Calculated properties

compound & symmetry & system & functional & remark & result \\
\hline
NbSe$_2$ & P$\bar{6}$m2, no. 187 & Sr-on-Nb substitution (site 1 of 3), substitution level 1/12 & rVV10 & - & substitutional energy 0.24 eV \\
CaV2Ga4 & I4/mmm & (101) surface, 4.0 Å film & HISS & doubtful: it includes the strain energy of another functional's geometry & γ$_{surf}$ 1.46 J m⁻² \\